First-principles data

compound; space group; case; method; remark; result
unpassivated (0001) face of hexagonal La₂O₃; -; ordered monolayer of the sulfonic acid C8H18O3S (R-SO3H → RSO3* + H*, R = octyl, H* on a surface anion), 4.99 molecules/nm², 2 per cell; optB88-vdW on rev-vdW-DF2 geometries; "this kind of calculation missed its lab check; such changes were mostly too negative; includes a rearrangement of the surface"; work function shift ΔΦ on coating (vacuum-level step, excluding band bending) -1.59 eV
alpha-Al₂O₃; R3̄c; Taᵢ center, net spin moment: 2 μB for charge -1, 1 μB for charge -2, metastable defect configuration for charge -2; HISS; "one charge is never the lowest (negative U); the spin is unsure"; "generalized coordinate change ΔQ, charge states -1/-2 1.66 amu^½ Å; max. atomic displacement, -1/-2 0.13 Å"
(2×1)-reconstructed Ge(100) surface with each dimer atom capped by a single H; -; etch step (*Ge)2(*GeH)GeBr + Br2(g) → (*Ge)2GeBr2 + *GeHBr (Br2 breaking the Ge-Ge dimer bond), supercell cross-section 1.28 nm²; r2SCAN+rVV10; its k-points omit Γ, so the gap may be too wide; "vacuum-aligned HOMO level of the starting slab -5.21 eV; E_LUMO − E_vac of the slab before reaction -3.82 eV; E_HOMO of the reacted slab (E_vac = 0, any gas product removed) -5.44 eV; E_LUMO − E_vac of the slab (after the step, any gaseous product desorbed) -3.96 eV"
baddeleyite-type HfO₂; -; Sn_Hf-Ti_Hf complex, charge -1, spin 1/2, about C1 symmetry, nucleus: Sn with 6 O at 2.02 to 2.20 Å, part of the defect, 3.18 Å from the atom with the most spin; HSE06; the isotropic part lacks core polarization; "¹¹⁹Sn isotropic hyperfine parameter -260 MHz; A_dip(¹¹⁹Sn) (A∥ = A_iso + 2A_dip) -1.74 MHz"
reaction SiCl₃* → SiCl₂* + Cl* on Ru/Si-terminated CsCl-type RuSi(110) precovered with 14.4 Si per nm²; -; cell cross-section 0.97 nm^2; RPBE//rev-vdW-DF2; "not checked against measurements; the surface itself rearranges"; ΔE of reaction with adsorbates at infinite separation 0.11 eV
a-GaZnO (Ga:Zn = 1:1); -; "O atom (neighbours Ga at 1.85 Å (which has 4 O), Ga at 1.89 Å (4 O), Ga at 1.98 Å (3 O); 3.07 Å from the defect) at an O vacancy (charge 0; the missing O was bonded to 1 Ga and 3 Zn; nearest metals Zn at 1.6 Å, Ga at 1.6 Å, Zn at 1.8 Å, Ga at 3.0 Å and Zn at 3.0 Å), broadening = 1 eV, energy calibrated to expt. ZnO peak"; LAK with a full core hole on r2SCAN geometries; "such values missed their lab check; a learned potential made the glass"; "X-ray absorption onset E_onset at the O K edge (0.25 Mb criterion) 532.64 eV; O K-edge XAS centroid (528–548 eV) 538.64 eV; position of the 1st of 2 absorption peaks at the O K edge 535.5 eV; position of the 2nd of 2 oxygen K-edge absorption peaks 537.5 eV"
gaseous YCl3(NHMe2); -; name: trichloro(dimethylamine)yttrium; G0W0@ωB97X-D3(BJ)//ωB97X-D3(BJ); not checked against measurements; "EB of occupied level 1 (numbered from the HOMO, degenerate levels grouped) 11.2 eV; EB of occupied level 2 (numbered from the HOMO, degenerate levels grouped) 11.4 eV; EB of occupied level 3 (numbered from the HOMO, degenerate levels grouped) 11.9 eV; EB of occupied level 4 (numbered from the HOMO, degenerate levels grouped) 12.1 eV; EB of occupied level 5 (numbered from the HOMO, degenerate levels grouped) 12.3 eV; EB of occupied level 6 (numbered from the HOMO, degenerate levels grouped) 14.8 eV"
beta-N₄Si₃; P6₃/m; Ge_Si-P_Si complex, net spin moment: 1 μB for charge 0, 0 μB for charge -1, metastable defect configuration for charge 0; HSE06 + one-dimensional multiphonon theory; "one charge is never the lowest (negative U); it has rearranged away from the named sites; the carrier changes its orbital on the way; one vibration describes it poorly; near or past the s-wave limit, so it only shows fast capture; such values missed their lab check badly, and real capture can be far faster"; "electron capture cross section by direct multiphonon emission at room temperature for the defect in charge state 0 5.2e-14 cm²; electron capture cross section by direct multiphonon emission at 150 K for the defect in charge state 0 7.7e-14 cm²; electron capture cross section by direct multiphonon emission at 450 K for the defect in charge state 0 4e-14 cm²; direct multiphonon electron capture coefficient at room temperature for the defect in charge state 0 7.2e-07 cm³/s; Eσ for electron capture near 300 K, initial charge state q = 0 -0.02 eV"